r²SCAN run on reduced-density amorphous InGaZnO4 (ρ = 5.53 g cm⁻³), O atom (bonded to 1 Ga and 2 Zn; to 1 Ga and 3 Zn without the defect; 3.80 Å from the defect) at interstitial H (charge -1; as H on metal; nearest metals Zn at 1.8 Å, In at 1.9 Å, Zn at 2.5 Å, Ga at 2.8 Å and In at 3.1 Å) (remark: such values missed their lab check; a learned potential made the glass; usually not the lowest form at this charge) finished: ¹⁷O C_Q = 4.67 MHz, quadrupolar asymmetry parameter ηQ = 0.46